DFT results

Compound; Symmetry; Case; Method; Work function φ [eV]
BaPt4Si4; I4/m; (100) surface, 4.2 Å film; r2SCAN+SOC; 4.6